DFT results

1. BaPdSb2 (Cmcm), r2SCAN cell and atomic positions, with b > c > a: r2SCAN + Boltzmann transport with a constant mean free path (remark: this method missed its lab check; without dispersion, so weakly bound layers or chains may lie too far apart; so anisotropic that a polycrystal's value can lie far from the mean) low-field ordinary Hall constant at 295 K for a field applied along the a direction (positive if hole-like) -6.07 ×10⁻¹⁰ m³/C, initial slope dρ_H/dB of the ordinary Hall resistivity for B ∥ b at 295 K (negative if electron-like) 3.14 ×10⁻¹⁰ m³/C, normal Hall coefficient at 295 K in a weak magnetic field parallel to c (negative for n-type conduction) 22.4 ×10⁻¹⁰ m³/C, ordinary ⟨R_H⟩ (295 K, B → 0, orientation average) 6.48 ×10⁻¹⁰ m³/C
2. Ta (Im-3m), [221] tensile deformation with full transverse and shear relaxation: DFT-r2SCAN length of the most stretched Ta–Ta bond at 12.5% tensile strain 3.185 Å, length of the most stretched Ta–Ta bond at 15% tensile strain 3.267 Å, length of the most stretched Ta–Ta bond at 17.5% tensile strain 3.340 Å, length of the most stretched Ta–Ta bond at 20% tensile strain 3.411 Å
3. the reaction Ta(HBr)(NH)Br3* → Ta(NH)Br3* + HBr* on N-terminated ε-TaN(10-11): harmonic transition-state theory on r2SCAN+rVV10//rev-vdW-DF2 (remark: the same calculation in rev-vdW-DF2 missed its lab check on barriers) log10 of the forward rate constant in s⁻¹ at 200 °C 10.7, log10 of the forward rate constant in s⁻¹ at 300 °C 11.0, log10 of the forward rate constant in s⁻¹ at 400 °C 11.2, log10 of the reverse reaction rate per site in s⁻¹ at unit coverages and 300 °C 2.7
4. elementary step CH3NCH* → CH3NC* + H* at the Co/Si-terminated (100) surface of CoSi: harmonic transition-state theory on optB88-vdW//rev-vdW-DF2 (remark: the same calculation in rev-vdW-DF2 missed its lab check on barriers) log10 of the forward rate constant in s⁻¹ at 200 °C 4.9, log10 of the forward rate constant in s⁻¹ at 300 °C 6.7, log10 of the forward rate constant in s⁻¹ at 400 °C 7.9, log10 of the reverse reaction rate per site in s⁻¹ at unit coverages and 300 °C 6.6
5. amorphous InGaZnO4 (cooled at 270 K/ps), Ga atom (bonded to 4 O; 3.26 Å from the defect) at an O vacancy (charge +2; the missing O was bonded to 1 In and 3 Zn; nearest metals Zn at 1.9 Å, Zn at 2.1 Å, In at 2.6 Å, Zn at 2.9 Å and Ga at 3.3 Å): LAK on r2SCAN geometries (remark: such values missed their lab check; a learned potential made the glass; includes a lasting rearrangement of the glass; the sign means little, as η is near 1) quadrupole interaction constant C_Q of the ⁷¹Ga nucleus -15.7 MHz
6. a bilayer of MoSSe (Se-Mo-S from the bottom) on MoSSe (S-Mo-Se from the bottom) sliding from AbA BcB to AbA CaC stacking, sites lettered from the bottom, anions in capitals: rev-vdW-DF2 (remark: not checked against measurements; sensitive to the choice of valence shells) shear DW energy (FK model) 0.893 eV/nm, tensile DW energy (FK model) 1.433 eV/nm, FK-model width of a tensile domain boundary 6.38 nm
7. chlorine interstitial (Cl_i) in a-In-Ga-Zn-O with In:Ga:Zn = 1:4:1, at a site where it rests at charge -1 as a chloride ion, with Cl bonded to Ga at 2.29 Å, Fermi level at the conduction band minimum, against ½Cl2: HISS (remark: a learned potential made the glass; not checked against measurements; one site in one model) ΔE_f (charge -1) -1.28 eV
8. wurtzite GaN with Sc on 25% of the cation sites, (0001) film at -3% biaxial strain, one quasi-random Ga36Sc12N48 cell, uniform polarization reversal through the layered hexagonal structure: r2SCAN+rVV10 P_s along c (ΔP/2) 135.7 μC cm⁻², average displacement of the anions with respect to the cations 1.364 Å, Z* of an anion averaged over its travel -2.88 e
9. the reaction SiHI* → SiI* + H* on C54-TiSi2(111): non-spin-polarized r2SCAN+rVV10//rev-vdW-DF2 in VASP (remark: the same calculation in rev-vdW-DF2 missed its lab check; these minima needn't be the lowest) forward reaction barrier relative to the local minimum directly before the TS 0.094 eV, reverse barrier from the local minimum just after the transition state 0.245 eV
10. low-cristobalite SiO2 (101) facet terminated by single silanols at 4.9/nm², surface O atom (bonded to H and Si, and to V of the adsorbate; donating an H bond to O; 0.3 Å below the adsorbate-free surface's top heavy atom) beside intact adsorbed VOCl3, surface coverage 0.61 nm⁻²: r2SCAN ΔSCF on r2SCAN+rVV10 geometries (remark: its lab check passed, but had no case like this) O 1s binding energy (referenced to the vacuum level of the adsorbate-free surface, calibrated to one measured line) 538.95 eV, O 1s CLS relative to the substrate component 0.98 eV, initial-state O 1s chemical shift referenced to the substrate signal 1.05 eV, core-hole screening contribution to the O 1s BE shift relative to the substrate signal -0.07 eV
11. a-In–Ga–Zn–O with cation ratio In:Ga:Zn = 3:1:1, In atom (bonded to 5 O; 2.54 Å from the defect) at interstitial H (charge -1; as a hydroxyl; nearest metals In at 2.4 Å, In at 2.5 Å, In at 2.9 Å, Ga at 2.9 Å and Ga at 3.3 Å): DFT-r2SCAN (remark: not checked against measurements; a learned potential made the glass; metals trap two of the electrons, and in HSE06 such forms are almost never as stable as charge +1; without the cell's charged background, about 0.2 eV higher per unit of positive charge; with the core hole its sign may differ) initial-state In 1s core-level binding energy shift relative to the In average in the defect-free film 0.16 eV, initial-state chemical shift of the In 1s XPS binding energy from the same atom's defect-free value -0.30 eV
12. tetragonal HfO2, Al at the Hf position: r2SCAN with HSE06 band edges (remark: the host's gap may be too narrow; the carriers probably lie mostly on the host's atoms; this method missed its lab check) (1+/1-) charge transition level above the VBM 1.36 eV, (1+/1-) charge transition level below the CBM 5.00 eV